First-principles data

Calculations on rhombohedral Ca₂NAt (R3̄m) (at a temperature of 300 K) with r²SCAN yield a frequency at 50% cumulative lattice thermal conductivity of 50 cm^-1 and a frequency at 90% cumulative lattice thermal conductivity of 185 cm^-1.

Calculations on rhombohedral Cs₆OCl₄ (R3̄c) with r2SCAN+rVV10 yield a phonon cut-off frequency ν_max of 263 cm^-1, a highest longitudinal-optic mode frequency at the Brillouin zone centre of 263 cm^-1, a mean phonon frequency of 92 cm^-1, a first-moment Debye temperature of 176 K, a largest gap in the vibrational density of states (VDOS) of 45 cm^-1 and a vibrational energy at 0 K of 17.1 meV atom⁻¹.

Calculations on Ag2ZnGeSe4 (I-4) (at 300 K) with r²SCAN yield a frequency at 50% cumulative lattice thermal conductivity for 100 nm grains of 35 cm^-1 and a frequency at 90% cumulative lattice thermal conductivity for 100 nm grains of 97 cm^-1.

Calculations on cubic Y₄Rh₇Sn₆ (Im3̄m) with r²SCAN yield a ρ(300 K) of 39.0 uOhm cm.